Computed values

Task: estimate the r2SCAN+rVV10 result for Rb5PtO2Se [P4/mmm].
Answer: E(VB) − E(VB−1) in the spin channel of the valence-band maximum 0.25 eV

Task: estimate the DFT (r2SCAN) result for C$_7$H$_{15}$N$_3$O$_6$ [P1, No. 1].
Answer: band gap E$_g$ neglecting spin-orbit coupling (r2SCAN) 5.01 eV

Task: estimate the r2SCAN+rVV10 result for C$_2$H$_8$N$_4$O$_4$Se [P$\bar{1}$, No. 2].
Answer: effective mass of electrons 3.40 mₑ

Task: estimate the DFT (r2SCAN) result for BaPtGa$_2$ [Cmcm, No. 63].
Answer: Im ε$_{inter}$ at ħω = 0.5 eV 52, Im ε$_{inter}$ at ħω = 0.75 eV 25, Im ε$_{inter}$ at ħω = 1 eV 29, Im ε$_{inter}$ at ħω = 1.25 eV 30, Im ε$_{inter}$ at ħω = 1.5 eV 20 and Im ε$_{inter}$ at ħω = 2 eV 13

Task: estimate the DFT (r2SCAN) result for CrSiSe$_2$F [P4/mmm, No. 123].
Answer: Re ε$_r$ at 633 nm wavelength -1.4 and imaginary dielectric function ε$_2$(633 nm) 4.9

Task: estimate the r2SCAN+rVV10 result for Cd$_4$MnSeS$_4$ [I$\bar{4}$, No. 82].
Answer: enthalpy of formation -0.8 eV/atom

Task: estimate the DFT (r2SCAN) result for Sc$_6$Ge$_2$TeS$_3$ [C2/m, No. 12].
Answer: elastic constant C$_{11}$ 180 GPa, elastic constant C$_{12}$ 38.0 GPa, elastic constant C$_{13}$ 35.8 GPa, elastic constant C$_{22}$ 152 GPa, elastic constant C$_{23}$ 61.6 GPa and elastic constant C$_{33}$ 156 GPa

Task: estimate the hybrid DFT (HSE06) result for C$_{12}$H$_{12}$ClNO$_2$S$_3$ [P$\bar{1}$, No. 2].
Answer: calculated E$_{gap}$ 2.5 eV

Q: What does r2SCAN+rVV10 give for LiTl$_2$AgS$_4$ [I$\bar{4}$, No. 82]?
A: The conduction-band density-of-states effective mass is 0.15 mₑ, the effective density of states at the conduction band edge at 300 K is 1.4e+18 cm^-3, the splitting between the lowest and second-lowest conduction bands is 1.84 eV, the hole mass is 0.99 mₑ, the density-of-states mass m$_d$* for holes is 2.2 mₑ and the N$_v$ at 300 K is 8.4e+19 cm^-3.

Task: estimate the DFT (r2SCAN) result for Mg$_3$TiZn$_8$ [P3m1, No. 156].
Answer: volume dependence of the magnetic moment, ∂ln m/∂ln V 2.01 and bulk modulus B 82.8 GPa

Task: estimate the DFT (r2SCAN) result for Rh4GeAs3 [Pm].
Answer: enthalpy of formation -0.6 eV/atom

Task: estimate the DFT (r2SCAN) result for YbRh3C [Pm-3m].
Answer: enthalpy of formation -0.4 eV/atom

Q: What does r2SCAN+rVV10 shifted to the HSE06 gap give for NH4B11O16(OH)2 [C2/c]?
A: The long-wavelength refractive index is 1.52, the high-frequency dielectric constant is 2.30, the refractive index at 589 nm is 1.53, the long-wavelength birefringence is 0.105, the refractive-index anisotropy at 589 nm is 0.108 and the Abbe coefficient is 81.

Q: What does r2SCAN+rVV10 give for MnPtTe4 [C2/m]?
A: The calculated E$_{gap}$ is 0.0 eV.

Q: What does DFT (r2SCAN) give for Cs$_3$NaAg$_2$F$_9$ [P$\bar{3}$m1, No. 164]?
A: The volume is 17 Å³ per atom.

Q: What does DFT (r2SCAN) give for SrAu$_{11}$Ga [C2/m, No. 12]?
A: The elastic constant C$_{46}$ is -5.2 GPa.